Simulation summary

[r²SCAN] AgCu3O2 (space group Cmce, orthorhombic): unit-cell parameter a = 5.786 Å, lattice parameter b = 6.834 Å, lattice parameter c = 8.625 Å, density = 6.437 g/cc, average nearest-neighbor distance = 1.885 Å, shortest O–neighbor distance in the first coordination shell = 1.824 Å
[PBE] RhCo2 (space group P-6m2, hexagonal), ε_[0001] = -1%, uniaxial: unit-cell parameter a = 2.620 Å, lattice parameter c = 24.57 Å, density = 10.04 g/cc, average nearest-neighbor distance = 2.504 Å, shortest Rh–neighbor distance in the first coordination shell = 2.586 Å, d_max from Rh to its first coordination shell = 2.620 Å
[rev-vdW-DF2] CdCl2 (space group R-3m, rhombohedral): unit-cell parameter a = 3.859 Å, lattice parameter c = 17.47 Å, density = 4.053 g/cc, average nearest-neighbor distance = 2.657 Å; vs observed: a = 3.854 Å (CdCl2 type), density = 4.05 g/cm³ (given as relative density)
[PBE] CuZr (space group Cm, monoclinic), under biaxial strain of -1% in the (100) plane: unit-cell parameter a = 6.589 Å, lattice parameter b = 8.200 Å, lattice parameter c = 5.356 Å, density = 7.322 g/cc, average nearest-neighbor distance = 2.640 Å, shortest Zr–neighbor distance in the first coordination shell = 2.701 Å; vs observed: unstrained CuZr (amorphous, metallic glass): density = 7.33 g/cm³